Simulation summary

When W on the Sc site in scandium sulfide (ScS) [#194] (1/18 substitution) is calculated with PBEsol, the average DOS within approximately ±0.4 eV of the Fermi level is 0.588 states/eV per atom.

When Zr6CN2(10-10) [#162] (film thickness 4.9 Å) is calculated with LDA (remark: doubtful: it includes the strain energy of another functional's geometry), the surface energy is 2.2 J m⁻².

When Ge on the Al site in La-Ga-Al compound LaGa2Al2 [#139] (5.56% Ge doping) is calculated with HSE06, the average DOS within approximately ±0.4 eV of the Fermi level is 0.377 states/eV per atom.

When a neutral Li interstitial in ordered Sn0.4Ge0.6 [#12] (30-site supercell) is calculated with HSE06, the average DOS within approximately ±0.4 eV of the Fermi level is 0.189 states/eV per atom.

When the Zr-V-Ir compound Zr2V3Ir [#194] is calculated with PBEsol, the K0 is 189 GPa.

We ran PBEsol on the Ti-Cu-Al compound Ti3Cu4Al2 [#164] and found that its S-wave velocity of the polycrystalline material is 3.152 km s⁻¹ and its ΘD (elastic) is 439.0 K.

We ran r²SCAN on Zn on the Mg site in Mg-Sc-Pd compound Mg2ScPd2 [#164] (1/12 substitution) and found that its average DOS within approximately ±0.4 eV of the Fermi level is 0.523 states/eV per atom.

We ran PBEsol+DMFT on NiGaAlO4 [Imma] (remark: not the ground state) and found that its highest long-lived on-site d-electron moment in the paramagnetic (PM) phase is 1.861 μ_B and its instantaneous d-shell moment (maximum over sites) is 1.897 μ_B.

We ran PBEsol on Cu substituting for Pd (site 3 of 3) in Fe3Co4Pd3 [P3m1] (11.1% Cu) and found that its length of lattice vector a is 2.590 Å, its c is 20.88 Å, its avg. dopant–NN distance (12 neighbors) is 2.598 Å and its ΔV/V (per-atom volumes) is -1.042 %.

When YMn4Al8 [I4/mmm] is calculated with PBEsol, the average DOS within approximately ±0.4 eV of the Fermi level is 0.688 states/eV per atom.

When a neutral He interstitial in radium tin fluoride (RaSnF6) [#148] (pure-element reservoirs, 24-atom supercell) is calculated with PBEsol, the formation energy E_f is 0.8 eV.

We ran HSE06 on AlIn5N3P3 [#156] and found that its average DOS within approximately ±0.4 eV of the Fermi level is 0.041 states/eV per atom.

We ran HSE06 on a (1 0 0) slab of strontium copper platinum germanide (SrCuPtGe2) [#119] (film thickness 12.9 Å) and found that its work function Φ is 3.7 eV.

When Na on the Ca site in MgCaAsO4F [#15] (1/4 substitution) is calculated with r²SCAN, the total spin moment per cell is 1 μ_B and the largest on-site spin moment is 0.345 μ_B.

We ran PBEsol on K2Rb2HClBr2 [#10] (remark: doubtful) and found that its orientationally averaged effective hole mass (harmonic average) is 3.652 mₑ.

We ran HSE06 on AgAu3Sn4Sb4 [P-43m] and found that its K0 is 67 GPa.